{"compound": "GaAs", "system": "Rh atom occupying a Ga lattice site (Rh_Ga)", "method": "r²SCAN", "remark": "this charge state isn't settled", "shortest Rh–As bond length, q = -2 [Å]": 2.37, "Rh off-site displacement, q = -2 [Å]": 0.19}